{"compound": "rutile TiO2 with 1 N_O and 1 H_i per 16-f.u. cell", "system": "most stable configuration found, fully relaxed cell, monoclinic Cm, parent rutile axes with a ≤ b, monodomain, constant strain, T = 0 K", "method": "PBEsol", "remark": "the same calculation in r2SCAN+rVV10 missed its lab check; the rutile cell can't hold a distortion that may lower it; the cell is polar, so this may be a frozen ferroelectric's response; undoped rutile TiO2 comes out much too soft", "smallest principal static dielectric constant ε_s,min": 142, "intermediate principal static dielectric constant": 286, "maximum principal static relative permittivity": 492}
{"compound": "a-In-Ga-O (cation ratio In:Ga = 3:1)", "system": "In atom (bonded to 5 O; to 6 O without the defect; 3.88 Å from the defect) at an O vacancy holding two H (charge 0; as two H on metals; the missing O was bonded to 1 In and 2 Ga; nearest metals Ga at 1.8 Å, In at 2.2 Å, Ga at 2.5 Å, Ga at 2.9 Å and Ga at 3.5 Å)", "method": "LAK on r2SCAN geometries", "remark": "such values missed their lab check, which had only other elements; a learned potential made the glass", "C_Q (e²qQ/h) of ¹¹⁵In [MHz]": 197}
{"compound": "gas-phase ion-pair formation e⁻ + MoO2Et → MoO2⁻ + C2H5⁺ + e⁻", "method": "r2SCAN-D4//ωB97X-D3(BJ)", "remark": "not checked against measurements", "minimum energy thermochemically required for the reaction at 0 K [eV]": 9.32}
{"compound": "rock-salt phase of AlN containing 2.08 at.% Mg (cation basis) and 2.08 at.% O (anion basis)", "system": "fully relaxed Al47MgN47O supercell, one special quasi-random structure", "method": "LDA", "remark": "the same calculation in r2SCAN+rVV10 missed its lab check", "energy relative to the wurtzite phase [meV per formula unit]": 183.8}
{"compound": "perovskite BaTiO3 with 1 Ti replaced by Al and 1 O by F in a supercell of 8 formula units", "system": "most stable of the configurations tested, unstressed, monoclinic Cm", "method": "LDA", "remark": "not checked against measurements", "calculated band-gap energy [eV]": 1.7}
{"compound": "one He atom on free-standing pristine monolayer 1T-PtSe2", "system": "in its physisorption well", "method": "r2SCAN+rVV10", "distance from the midplane of the sheet [Å]": 4.63, "Bader charge on He [e]": 0.00, "d_min(guest He–sheet Se) [Å]": 3.86, "maximum atomic displacement in the sheet [Å]": 0.00, "net spin moment [μB]": 0.00}
{"compound": "aqueous-phase silicon–nitrogen bond scission by HF2⁻ in silicon oxynitride modeled as the Si(OSiH3)3-NHSiH3 cluster", "system": "1 M etchant, 3 more waters treated explicitly, associative channel", "method": "ωB97M-V/C-PCM//B3LYP-D4", "remark": "this method missed its lab check", "ΔG_RC relative to isolated reactants (T = 25 °C) [kJ mol⁻¹]": 35.2, "activation free energy from the separated reactants to the first transition state (Si–F bond formation) at 25 °C [kJ mol⁻¹]": 55.8, "relative Gibbs energy of intermediate 1 (adduct, 25 °C, separated reactants = 0) [kJ mol⁻¹]": 34.7, "ΔG of TS2 vs. separated reactants (H transfer, 25 °C) [kJ mol⁻¹]": 48.2, "ΔG of the second intermediate vs. separated reactants (adduct, 25 °C) [kJ mol⁻¹]": 24.8, "free energy at 25 °C of the third activated complex (cleavage of the Si-N bond) with the separated reactants taken as zero [kJ mol⁻¹]": 40.0}
{"compound": "polar orthorhombic (Pca21) HfO2 with 6.25% Si on the cation sites, the dopants filling adjacent cation planes in turn, normal to the b axis", "system": "Hf30Si2O64 periodic cell, no epitaxial constraint, relaxed lattice", "method": "r²SCAN", "remark": "the polar phase is strongly distorted; linear only in small fields", "mean static dielectric constant at fixed strain": 26.5, "long-axis (a) static dielectric constant, strain-clamped": 18.6, "static dielectric tensor component ε_22 at constant strain": 29.0, "ε_cc(0) at fixed strain, c being the polar axis": 31.8}
{"compound": "SiF2(ads) on hex. MoSi2(10-11) (Si-term.)", "method": "detailed balance with unit sticking on r2SCAN+rVV10//rev-vdW-DF2", "remark": "the same calculation in rev-vdW-DF2 missed its lab check on binding energies", "log10(k_des/s⁻¹) at 200 °C": -9.5, "log10(k_des/s⁻¹) at 300 °C": -5.0, "log10(k_des/s⁻¹) at 400 °C": -1.8}
{"compound": "hexagonal La2O3", "space_group": "P-3m1", "system": "Zn-on-La substitution, spin magnetic moments of 2 and 1 μB in charge states +1 and 0, respectively", "method": "r²SCAN", "remark": "the same atoms are lower as another defect; one vibration describes it poorly; such values missed their lab check", "ħΩ (charge +1, +1/0 configuration coordinate) [meV]": 17, "Huang-Rhys parameter for charge state 0, from the relaxed geometry of charge state +1": 32, "ħΩ (charge 0, +1/0 configuration coordinate) [meV]": 19, "full width at half maximum of the emission band at 0 K for electron capture at charge +1 [eV]": 0.34}
{"compound": "corundum (Al2O3)", "system": "C-on-Al substitution complexed with a Zn-on-Al substitution, charge +2, C1 symmetry, local vibrational mode: the 3rd highest of 3, mostly of atoms other than the defect's C", "method": "PBEsol at r2SCAN's lattice", "remark": "its lab check passed, but had no case like this", "vibrational frequency in the harmonic approximation [cm⁻¹]": 1038}
{"compound": "EI fragmentation Ti(NH2)3 + e⁻ → [NH2]⁺ + Ti(NH2)2 + 2e⁻ (gas phase)", "method": "r2SCAN-D4//ωB97X-D3(BJ)", "remark": "not checked against measurements", "minimum energy thermochemically required for the reaction at 0 K [eV]": 15.09}
{"compound": "aqueous cleavage of the Si-H bond of Si-H on the dimer of a nine-atom cage cut from Si(100) and capped with H (a cluster model of silicon) by HF", "system": "direct mechanism with no adduct intermediate, 3 additional explicit waters, etchant concentration 1 mol/L", "method": "ωB97M-V/SMD//B3LYP-D4", "remark": "this method missed its lab check; the change with temperature is unreliable", "maximum Gibbs energy rise from the reactants or any minimum to a later transition state at 80 °C [kJ mol⁻¹]": 131.2, "log₁₀(k_TST/s⁻¹) per bond (80 °C, [etchant] = 1 M)": -6.5}
{"compound": "EtOH adsorbed on bare wurtzite ZnO(10-10)", "system": "intact molecule, surface coverage 0.75 nm^-2", "method": "HSE06-D3//r2SCAN+rVV10", "E_slab+ads − E_slab − E_ads,free [eV]": -1.49}
{"compound": "bcc tungsten (110) junction with an approximately 10 Å thick melt-quenched W2C film at the interface", "system": "3-sample average of small cells, stacking order bottom to top, parallel close-packed rows", "method": "r²SCAN", "remark": "this method missed its lab check; a learned potential made the glass; the film has reacted with the leads", "rigid work of separation at the weakest rigid cut [J m-2]": 5.68, "relaxed separation work at the cut weakest under rigid separation [J m-2]": 4.43}
{"compound": "Mn at the Σ11 STGB (boundary plane (113), tilt axis [1-10]) in fcc Cu", "system": "solute in place of Cu, solute density per area 4.72 nm⁻²", "method": "PBEsol + Landauer transport", "remark": "the same calculation in r2SCAN missed its lab check on pure metals' clean boundaries; what a magnetic solute adds depends strongly on the functional; may not be converged", "added area-specific resistance vs. the undoped boundary [fΩ m²]": 0.201, "specific resistance [fΩ m²]": 0.266, "1 − T̄ (T̄ = mean electron transmission probability) [%]": 23.2, "Landauer conductance per unit cross-sectional area [×10¹⁵ S/m²]": 0.8730}
{"compound": "amorphous In-Ga-Zn-O (In:Ga:Zn = 2:1:2)", "system": "O atom (bonded to 2 In, 1 Ga and 1 Zn; 3.98 Å from the defect) at interstitial H (charge -1; as H on metal; nearest metals In at 1.9 Å, In at 2.0 Å, Zn at 3.1 Å, Zn at 3.2 Å and In at 3.3 Å)", "method": "LAK on r2SCAN geometries", "remark": "such values missed their lab check; a learned potential made the glass; the structure isn't a minimum in HSE06; usually not the lowest form at this charge", "¹⁷O quadrupole coupling C_Q (eQV_zz/h) [MHz]": -1.45}
{"compound": "gaseous IrOBr", "system": "name: bromooxoiridium", "method": "B2GP-PLYP-D3(BJ)//ωB97X-D3(BJ)", "remark": "not checked against measurements; spin-contaminated", "IP_ad [eV]": 9.92}
{"compound": "the gas-phase reaction SiH3(NiPr2) → SiH3 + NiPr2", "method": "a collision-limit estimate on PBE0-D3(BJ)", "remark": "not checked against measurements", "log10 of an upper bound on the high-pressure rate constant in s⁻¹ at 200 °C": -19.4, "log10 of an upper bound on the high-pressure rate constant in s⁻¹ at 300 °C": -12.7, "log10 of an upper bound on the high-pressure rate constant in s⁻¹ at 400 °C": -8.0}
{"compound": "cubic Ir", "space_group": "Fm-3m", "system": "vacancy-trapped boron", "method": "r²SCAN", "remark": "not checked against measurements", "log10 of the vacancy concentration per host atom required to trap 50% of the B at 100 °C": -16.3, "log10 of the vacancy concentration per host atom required to trap 50% of the B at 400 °C": -9.5, "log10 of the vacancy concentration per host atom required to trap 50% of the B at 800 °C": -6.4}
{"compound": "Si0.5Ge0.5(100)(2×1) with one H per dimer atom", "system": "etch step H(g) → H (on the site's own Si), with the surface's Ge-Si (the named bond) parted (the first reaction of H• near the Si-Ge back bond of (*Ge)2SiH2; once the site has reacted with 1 H2), initial first coordination shell of one Si: H at 1.49, 1.49 Å and Ge at 2.38, 2.38 Å, in-plane cell area 1.22 nm²", "method": "r2SCAN+rVV10", "remark": "not checked against measurements; one random arrangement of the alloy", "reaction energy with the separated reactants as the zero of energy [eV]": -1.25}
{"compound": "silanol-terminated SiO2 (α-cristobalite, (101) face) with 4.9 single ≡Si–OH sites per nm²", "system": "C atom (in C3H8ClOSi; bonded to 3 H and C) of the adsorbed product of the step O-Si(nPr)Cl2* + H2O → O-Si(nPr)Cl(OH)* + HCl (earlier: Si(nPr)Cl3 binds at O-H and loses Cl as HCl), θ = 0.61 nm⁻²", "method": "r2SCAN ΔSCF on r2SCAN+rVV10 geometries", "remark": "its lab check passed, but had no case like this; the product may have lower forms", "C 1s binding energy (referenced to the vacuum level of the adsorbate-free surface, calibrated to one measured line) [eV]": 289.95}
{"compound": "the third transition state in the aqueous cleavage of the Hf-O bond of Hf(OH)3-OTi(OH)3 (a cluster model of doped or mixed HfO2) by H3PO4", "system": "3 further explicit waters, etchant at 1 mol/L, a path on which the metal first binds the new group; at this point: Hf-O breaks", "method": "ωB97M-V/SMD//B3LYP-D4", "Hf–O(leaving group) Wiberg bond index": 0.05, "net atomic charge of the hafnium centre from intrinsic atomic orbitals [e]": 1.85, "IAO atomic charge on the departing O atom [e]": -0.77}
{"compound": "zinc-blende GaAs", "space_group": "F-43m", "system": "interstitial Cr, in the growth that favours it most, with chemical potentials relative to the elements of -0.07 eV for Cr", "method": "r2SCAN with HSE06 band edges", "remark": "a lower state may be missing; the defect may not keep this charge in a larger cell; an unsure finite-size correction; not checked against measurements", "E_form at the VBM (q = +3) [eV]": 1.97}